DFT results

r2SCAN run on tetragonal intermetallic SrAl4 (#139), neutral nitrogen in an interstitial position, cell size N_atoms = 25 finished: largest displacement magnitude among host-lattice atoms = 0.321 angstrom
PBEsol run on rhombohedral magnesium indium aluminum oxide MgInAlO4 (#160), neutral aluminum self-interstitial, cell size N_atoms = 28 finished: largest displacement magnitude among host-lattice atoms = 0.878 angstrom
PBEsol run on InGa2P3 (P3m1), neutral Ga interstitial, 24-atom cell finished: largest displacement magnitude among host-lattice atoms = 0.150 angstrom
PBEsol run on monoclinic hafnium zirconium nitride Hf5ZrN6 (#10), neutral oxygen in an interstitial position, cell size N_atoms = 24 finished: largest displacement magnitude among host-lattice atoms = 0.247 angstrom
PBEsol run on hexagonal HCdOCl (#186), neutral cadmium self-interstitial, cell size N_atoms = 32 finished: largest displacement magnitude among host-lattice atoms = 2.243 angstrom
rVV10 run on PbFCl-type bismuth oxybromide, neutral hydrogen in an interstitial position, cell size N_atoms = 24 finished: largest displacement magnitude among host-lattice atoms = 0.609 angstrom
PBEsol run on rhombohedral lithium platinum fluoride LiPtF6 (#148), neutral lithium self-interstitial, cell size N_atoms = 32 finished: largest displacement magnitude among host-lattice atoms = 0.216 angstrom
PBE+D3(BJ) run on hexagonal TaWS2Se2 (#187), neutral lithium in an interstitial position, cell size N_atoms = 24 finished: largest displacement magnitude among host-lattice atoms = 0.996 angstrom